Computed values

crystal; space group; case; method; remark; result
Ba3Ti2O6; I4/mmm; -; PBEsol+DMFT; -; "largest lasting moment of a d shell in the paramagnet 0.273 μB; largest instantaneous moment of a d shell 1.305 μB"
Pt4Ni; I4/m; neutral nickel vacancy, 30 atoms per supercell; DFT (r2SCAN); -; "density of states within about 0.4 eV of the Fermi level 1.126 states/eV per atom; spin polarisation near the Fermi level -22.95 %; net spin moment of the cell 12.59 μB; largest spin moment on one atom 1.083 μB"
Zn3Se2Te; Cc; (0 1 0) slab, 18.4 Å thick; hybrid DFT (HSE06); -; electron affinity 3.62 eV
L21 MnCu2Al; -; (1 1 0) slab, 4.1 Å thick; DFT (LDA); doubtful: it includes the strain energy of another functional's geometry; surface energy 1.88 J/m2
Rh2Sb; Pnma; (1 0 0) slab, 5.7 Å thick; rev-vdW-DF2; -; work function 4.50 eV
SrO4Cl2; -; 2D sheet; DFT (LDA); -; "calculated widest gap near the Fermi level 2.765 eV; calculated gap between filled and empty levels 2.765 eV"
MoCo3Al2; P4/mmm; (1 0 1) slab, 10.5 Å thick; DFT-PBEsol; -; density of states within about 0.2 eV of the Fermi level 0.791 states/eV per atom
Ga6P5As; P31m; (10-10) slab, 11.6 Å thick; SOGGA; -; ionization energy 5.25 eV
In3Ga4As7; P1; -; optB86b-vdW; -; calculated gap between filled and empty levels 0.059 eV
Te2Se; R3m; -; rVV10; doubtful; hole mass (harmonic mean over directions) 0.282 m_e
wurtzite MgS; P63mc; (11-20) surface, 18.1 Å film; DFT (LDA); doubtful: it includes the strain energy of another functional's geometry; surface energy 0.74 J/m2
Sr3AlO; Pm-3m; -; hybrid DFT (HSE06); -; "Poisson's ratio (Hill average) 0.368; longitudinal speed of sound in a polycrystal 3.991 km/s; transverse speed of sound in a polycrystal 1.822 km/s; elastic Debye temperature 202.2 K"